Calculated properties

Formula & System & Theory & Remark & Defect-induced shift in the Ti 2p binding energy of the same atom [eV] \\
\hline
m-HfO$_2$(010) with TiN(001) top and bottom electrodes & Ti atom (bonded to 1 H at 1.92 Å and 5 N at 2.01 to 2.14 Å; bonded to the added H; in the electrode's outer plane) at H on O's site (1.8 Å into the monoclinic HfO2(010) from the electrode's outer plane) in a stack & LAK ΔSCF on r2SCAN geometries & atoms' shifts narrowly missed their lab check; one small model of the interface; the stack has a lower, rebuilt form & -0.32 \\